DFT results

According to r²SCAN+rVV10, In2K3RbI6 in C2/m has an energy of formation of -1.27 eV per atom.